r²SCAN gives W4CuAgAl6 (C2/m) a volume per atom of 14.9 Å3/atom.

PET-OMat-S (machine-learned potential) predicts that CsRbHCl (R3m) (+1.6% biaxial strain in the (0001) plane) has a volume per atom of 36.6 Å3/atom.

PBEsol gives the indium gallium aluminum arsenide In3GaAlAs5 (Cm) (at 4 GPa) a volume per atom of 24.4 Å3/atom.

rSCAN gives AuAgIn intermetallic (F-43m) a volume per atom of 22.2 Å3/atom.

r²SCAN predicts that BaRu intermetallic (P63/mmc) has a volume per atom of 29.7 Å3/atom.

r²SCAN predicts that Zr3SiC (Pm-3m) has a volume per atom of 17.8 Å3/atom.

HSE03 gives Ti2W2CN3 (Pmm2) a volume per atom of 10.0 Å3/atom.

r2SCAN+SOC predicts that the scandium telluride Sc2Te (I4/mmm) has a volume per atom of 22.6 Å3/atom.

PBEsol gives Ba2ZrGeO6 (P4/mmm) a volume per atom of 13.3 Å3/atom.

LDA predicts that the lead cadmium iodide Pb2CdI6 (P-31m) (at 3 GPa) has a volume per atom of 33.3 Å3/atom.

r²SCAN predicts that NiAuIn intermetallic (Imma) (+3% uniaxial strain along [010]) has a volume per atom of 18.5 Å3/atom.

HSE06 gives the yttrium indium phosphide Y2InP (C2/m) a volume per atom of 26.3 Å3/atom.